{"formula": "Ba2 Cu1 O3", "sg": "Immm", "xc": "r²SCAN", "net magnetic moment [μB per atom]": 0.00}
{"formula": "ScRh3(100) deposited on Ba3Nb2O8(01-12)", "xc": "r2SCAN+rVV10", "shortest distance across [Å]": 2.03, "interface dipole [eV]": 1.60}
{"formula": "I41md NbP(101) on I41/amd HfSiO4(100)", "xc": "r2SCAN+rVV10 with HSE06 band edges", "remark": "this method failed a lab check: a barrier's change between two metals on one substrate", "electron barrier [eV]": 2.51, "hole barrier [eV]": 4.78}
{"formula": "cubic ZnS(110)/cubic C(110)", "xc": "r2SCAN+rVV10 with HSE06 band edges", "valence offset (film less substrate) [eV]": -0.630, "conduction offset (film less substrate) [eV]": -2.53}
{"formula": "Ta3Ba on amorphous ZrO2", "xc": "r²SCAN", "remark": "a learned potential made the glass; this method failed a lab check: effective work function on HfO₂", "effective work function [eV]": 3.58}
{"formula": "SrNbO3(100) deposited on ZrRu(110)", "xc": "r2SCAN+rVV10", "work of separation [J/m²]": 2.65, "shortest distance across [Å]": 2.03, "contact potential [eV]": -1.36}
{"formula": "Fm-3m CaTe(100) on P21/c TaON(11-1)", "xc": "r2SCAN+rVV10 with HSE06 band edges", "valence offset (film less substrate) [eV]": 1.91, "conduction offset (film less substrate) [eV]": 0.859}
{"formula": "junction between β-(Al0.25Ga0.75)2O3 and β-AlGaO3 on a (010) β-Ga2O3 substrate", "xc": "a dielectric-dependent hybrid with spin–orbit coupling", "electron barrier from the first layer into the second [eV]": 0.598, "calculated first layer's gap [eV]": 5.44, "calculated second layer's gap [eV]": 6.12}
{"formula": "N5 Sc1 Ti4", "sg": "C2/m", "xc": "r²SCAN", "net magnetic moment [μB per atom]": 0.00}
{"formula": "HfMoN", "sg": "P4/nmm", "xc": "r²SCAN", "density [g/cm³]": 12.15, "energy above competing phases [meV/atom]": 35, "cohesive energy [eV/atom]": 6.87, "states at Fermi level [per eV per atom]": 0.35}
{"formula": "2D heterostructure MoSe2/GaGeTe", "xc": "r2SCAN+rVV10", "binding energy [meV/Å²]": 14.8, "spacing [Å]": 3.67, "interface dipole [eV]": 0.0920}
{"formula": "CaTiO3(010) deposited on hexagonal GaN(11-20)", "xc": "r2SCAN+rVV10", "work of separation [J/m²]": 2.42, "shortest distance across [Å]": 1.93, "interface dipole [eV]": -0.180}